First-principles data

Calculations on single sodium atom on free-standing graphene with a C monovacancy under a 4% biaxial tensile strain (at the transition state for crossing the sheet) with r2SCAN+rVV10 yield a distance from the sheet's mid-plane of 0.01 Å, a Bader charge of Na of 0.80 e, a Hirshfeld moment of Na of 0.09 μB, a net spin moment of 1 μB, a shortest Na-C distance of 1.95 Å and a deformation energy of the sheet of 1.81 eV.